DFT results

Calculations on N2O adsorbed on bare Pd(111) (coverage 0.95 per nm², intact) with r2SCAN+rVV10 yield a deformation energy of the surface of 0.02 eV, a deformation energy of the adsorbate of 0.00 eV, an interaction energy of the deformed adsorbate and surface of -0.43 eV, a nonlocal dispersion term of the adsorption energy of -0.18 eV, a zero-point energy change on adsorption of 0.01 eV and a highest harmonic wavenumber of the adsorbate of 2314 cm-1.

With r2SCAN+rVV10, we obtain for WF6 adsorbed on Ge(110), with one H on each top Ge atom (coverage 0.74 per nm², intact) (remark: the gap nearly closes, so it's sensitive to the cell and method) a deformation energy of the surface of 0.00 eV, a deformation energy of the adsorbate of 0.00 eV, an interaction energy of the deformed adsorbate and surface of -0.25 eV and a nonlocal dispersion term of the adsorption energy of -0.17 eV.

With r2SCAN+rVV10, we obtain for PH3 adsorbed on low-cristobalite SiO2(101) with a surface Cl density of 4.9 nm⁻² (molecular adsorbate, areal density 0.61 nm⁻²) a deformation energy of the surface of 0.01 eV, a deformation energy of the adsorbate of 0.00 eV, an interaction energy of the deformed adsorbate and surface of -0.23 eV, a nonlocal dispersion term of the adsorption energy of -0.15 eV, a zero-point energy change on adsorption of 0.04 eV and a highest harmonic wavenumber of the adsorbate of 2406 cm-1.

Calculations on SiH3(NMe2) adsorbed on GaAs(100)-(2×2), ending in As dimers with one H each (molecular adsorbate, areal density 0.78 nm⁻²) with r2SCAN+rVV10 yield a deformation energy of the surface of 0.00 eV, a deformation energy of the adsorbate of 0.01 eV, an interaction energy of the deformed adsorbate and surface of -0.47 eV and a nonlocal dispersion term of the adsorption energy of -0.30 eV.